wurtzite aluminum nitride, Pt replacing Al (Pt_Al), charge state -3, off-center Pt, phonon-carrier scattering neglected, directionally averaged by r2SCAN + T-matrix and Boltzmann transport (remark: this method missed its lab check on dopants that give free carriers; the defect's scattering is probably a little low) → lattice thermal conductivity at 300 K (1e17 defects/cm³) 339 W/(m K), lattice thermal conductivity at 300 K (1e18 defects/cm³) 310 W/(m K), lattice thermal conductivity at 300 K (1e19 defects/cm³) 215 W/(m K), lattice thermal conductivity at 300 K (1e20 defects/cm³) 76.8 W/(m K)
the gas-phase reaction SeH2 + H2O → SeH(OH) + H2 by CCSD(T)//PBE0-D3(BJ) (remark: not checked against measurements; the barrier from the reactants' complex may be much higher) → activation enthalpy at 298 K (one step, from separated reactants) 379.0 kJ/mol
a-SiO₂ surface at a coverage of 4.1 OH/nm², band of the antisymmetric C-H stretch of CH2 bonded to C and N (2 modes per cell) at the reacting site after the step O-H* + Hf(NEtMe)4 → O-Hf(NEtMe)3* + HNEtMe, simulation cell of 1.5 nm² by r2SCAN+rVV10 (remark: one small patch, and a learned potential made the glass; the product may have lower forms) → mean length of the stretching bonds 1.103 Å, Cartesian force constant between the bond's two atoms (along the bond) 27.1 eV/Å²
MgO (magnesium oxide) (Fm3̄m), vanadium replacing Mg, defect conc. 1E20/cm³, zero charge, 3 unpaired e⁻ by PBEsol (partly with r2SCAN force constants) + T-matrix and Boltzmann transport (remark: the same calculation in r2SCAN missed its lab check; leaves out scattering by the defect's spin or reorientation) → mean phonon-defect scattering rate from the force-constant change alone (2 THz) 0.092 ns⁻¹, mean phonon-defect scattering rate from the force-constant change alone (3 THz) 0.40 ns⁻¹, mean phonon-defect scattering rate from the force-constant change alone (4 THz) 1.1 ns⁻¹, mean phonon-defect scattering rate from the force-constant change alone (6 THz) 4.4 ns⁻¹, mean phonon-defect scattering rate from the force-constant change alone (8 THz) 16 ns⁻¹, mean phonon-defect scattering rate from the force-constant change alone (12 THz) 42 ns⁻¹
3R-MoS2 (R3m), interstitial Ta by HSE (remark: a lower state may be missing; spin-orbit coupling matters here, and is left out; a less sure level; less sure for a partly filled d or f shell; this method missed its lab check) → transition level above valence band (+3/+2) 0.45 eV, transition level below conduction band (+3/+2) 0.89 eV, transition level above valence band (+2/+1) 0.73 eV, transition level below conduction band (+2/+1) 0.61 eV
Ru₅Si₃ (Pbam) by rev-vdW-DF2 → volume 13.1 Å³/atom
β-Si₃N₄(101̄0) covered with NH₂ (4.5 nm⁻²) and NH (4.5 nm⁻²), recoil ejection of NH2 from the surface, recoil group: whole NH₂, direction: outward normal, surface attachment: 1 N-Si bond, depth of group's N below highest atom: 0.52 Å, cell: 1.32 nm², temperature: 0 K by r2SCAN molecular dynamics (remark: not checked against measurements) → outward kinetic energy left to the NH2 once it has escaped (estimated after a recoil of 5.418 eV) 0.23 eV, outward kinetic energy left to the NH2 once it has escaped (estimated after a recoil of 6.849 eV) 1.78 eV
fluorinated bixbyite In2O3(111), with 3.4 F per nm², reaction In* + 3 F* + SiCl4(g) → In vacancy + InF2Cl(g) + SiFCl3(g) at a top In atom (originally bonded to 3 O and 3 F), 1.78 nm² cell by HSE06-D3(BJ)//r2SCAN+rVV10 (remark: r2SCAN+rVV10 missed its lab check on which materials etch) → overall reaction energy per atom removed 5.01 eV